Computed values

PbAc2CoO6 (No. 14)
functional: r²SCAN+U
E_f: -2.50 eV atom⁻¹